| Crystal | Symmetry | Theory | Result |
|---|---|---|---|
| C$_{22}$H$_{16}$CuN$_{10}$O$_{6}$ | P-1, no. 2 | r2SCAN+rVV10 | E(VB) − E(VB−1) in the spin channel of the valence-band maximum 0.14 eV; energy separation between the spin-up and spin-down valence-band maxima 0.13 eV |
| C$_{8}$H$_{7}$CoN$_{3}$OS$_{2}$ | P-1, no. 2 | r2SCAN+rVV10 | E(VB) − E(VB−1) in the spin channel of the valence-band maximum 0.06 eV |
| Co4 Mg1 O8 | C2/m, no. 12 | r2SCAN+U | E(VB) − E(VB−1) in the spin channel of the valence-band maximum 0.01 eV |
| Fe1 Lu1 O3 | P6$_{3}$cm, no. 185 | r2SCAN+U | E(VB) − E(VB−1) in the spin channel of the valence-band maximum 0.00 eV |
| Ce1 Rb1 Se3 Sn1 | P2$_{1}$/m, no. 11 | r2SCAN+rVV10 | E(VB) − E(VB−1) in the spin channel of the valence-band maximum 0.00 eV; energy separation between the spin-up and spin-down valence-band maxima 0.82 eV |
| At1 Np1 O1 | P4/nmm, no. 129 | r2SCAN+rVV10 | E(VB) − E(VB−1) in the spin channel of the valence-band maximum 0.00 eV |
| Co1 F6 Li1 Rb2 | Immm, no. 71 | r2SCAN+U | E(VB) − E(VB−1) in the spin channel of the valence-band maximum 0.00 eV |
| Hg1 I6 Ni2 | P-31m, no. 162 | r2SCAN+U+rVV10 | E(VB) − E(VB−1) in the spin channel of the valence-band maximum 0.00 eV |
| Ca1 Np1 O6 Zr1 | P-31c, no. 163 | DFT-r2SCAN | E(VB) − E(VB−1) in the spin channel of the valence-band maximum 0.00 eV; energy separation between the spin-up and spin-down valence-band maxima 0.79 eV |
| Ca1 F8 K2 Np1 | I-4m2, no. 119 | DFT-r2SCAN | E(VB) − E(VB−1) in the spin channel of the valence-band maximum 0.00 eV; energy separation between the spin-up and spin-down valence-band maxima 2.52 eV |
| Cl2 F2 Os1 | Cmmm, no. 65 | r2SCAN+rVV10 | E(VB) − E(VB−1) in the spin channel of the valence-band maximum 0.02 eV |
| alluaudite-type NaCu$_{4}$(AsO$_{4}$)$_{3}$ | - | DFT-r2SCAN | E(VB) − E(VB−1) in the spin channel of the valence-band maximum 0.00 eV |
| Co1 F5 Ru1 | C2/c, no. 15 | r2SCAN+U | E(VB) − E(VB−1) in the spin channel of the valence-band maximum 0.00 eV |
| C$_{2}$H$_{6}$CoO$_{6}$ | P2$_{1}$/c, no. 14 | r2SCAN+U+rVV10 | E(VB) − E(VB−1) in the spin channel of the valence-band maximum 0.10 eV |
| Cd1 Cs1 Gd1 Se3 | Cmcm, no. 63 | r2SCAN+rVV10 | E(VB) − E(VB−1) in the spin channel of the valence-band maximum 0.00 eV |
| Cl5 Fr2 O1 W1 | I4mm, no. 107 | r2SCAN+U+rVV10 | E(VB) − E(VB−1) in the spin channel of the valence-band maximum 0.77 eV |
| Ag1 Mn1 O8 S2 | C2/m, no. 12 | r2SCAN+U | E(VB) − E(VB−1) in the spin channel of the valence-band maximum 0.03 eV |
| Mn2 O9 Sr3 Ti1 | P-3m1, no. 164 | r2SCAN+U | E(VB) − E(VB−1) in the spin channel of the valence-band maximum 0.00 eV |
| Al2 Cu3 O18 Se6 | P2$_{1}$/c, no. 14 | DFT-r2SCAN | E(VB) − E(VB−1) in the spin channel of the valence-band maximum 0.18 eV |
| Ac2 Cr1 O8 Te1 | P-1, no. 2 | DFT-r2SCAN | E(VB) − E(VB−1) in the spin channel of the valence-band maximum 0.95 eV |
| SrCoTeO5 | C2/c | r2SCAN+U | E(VB) − E(VB−1) in the spin channel of the valence-band maximum 0.00 eV |
| Rb2ZnCrS4 | Fddd | r2SCAN+rVV10 | E(VB) − E(VB−1) in the spin channel of the valence-band maximum 0.01 eV |
| Ho3 K3 Np1 S8 | R-3m, no. 166 | r2SCAN+rVV10 | E(VB) − E(VB−1) in the spin channel of the valence-band maximum 0.02 eV |
| KTl3Co2Cl8 | P-3m1 | r2SCAN+U+rVV10 | E(VB) − E(VB−1) in the spin channel of the valence-band maximum 0.00 eV |